Simulation summary

Formula; Case; Method; Remark; Result
low-density amorphous InGaZnO₄ (5.53 g/cm³); "In atom (bonded to 4 O; to 5 O without the defect; 2.33 Å from the defect) at an O vacancy holding one H (charge +1; as H on metal; the missing O was bonded to 1 In, 1 Ga and 2 Zn; nearest metals Ga at 1.9 Å, Zn at 2.0 Å, In at 2.3 Å, Zn at 2.6 Å and Ga at 3.5 Å)"; LAK on r2SCAN geometries; "such values missed their lab check, which had only other elements; a learned potential made the glass"; C_Q(¹¹⁵In) -185 MHz
amorphous SiO2 with 4.1 OH per nm²; "reaction [C8H11O2Si]* + Mo(CO)6 → [C8H11O2Si]Mo(CO)5* + CO at a full inhibitor layer of trimethoxy(phenyl)silane (bound by SiPh(OMe)3 + H* → SiC8H11O2* + CH4O; 2.1 per nm²), 1.45 nm² cell"; ωB97M-V//r2SCAN+rVV10; "not checked against measurements; one patch of a glass that a learned potential made; the slab has a lower form"; "energy of the transition state with respect to the separated reactants 0.52 eV; activation barrier from the adsorbed state 1.18 eV; reaction energy to the adsorbed products, relative to the separated reactants -0.04 eV; reaction energy between isolated reactants and isolated products 0.21 eV"